First-principles data

Task: estimate the r2SCAN result for Si-for-W substitution at the CSL interface of tetragonal WSi₂(110) and WC-type TaN(0001) (Ta-terminated) (substituting on the most compressed W site, one antisite atom per 0.71 nm², matched at 4:9 surface cells, rotated by 0.2°, TaN strained by 3.1% and 2.3%) (remark: not checked against measurements; an idealized interface, with no sites tried inside the TaN).
Answer: segregation energy from a substitutional site in bulk WSi2 (negative if bound) -0.87 eV